Nb4ZnC2 (P63/mmc), neutral C vacancy by r2SCAN meta-GGA -> change in total cell magnetization due to one vacancy 0.00 μ_B
ordered Mn2Ge0.5Si0.5 (P2/m, no. 10) by r2SCAN meta-GGA -> formation energy from the elements -0.16 eV/atom
AgAlSiTe4 (I-4, no. 82) by evGW0 from r2SCAN -> lowest direct quasiparticle bandgap at the evGW₀ level 2.75 eV
Ba4Ce3HfO12 (R-3c) by HSE06 hybrid DFT -> formation energy from the elements -3.25 eV/atom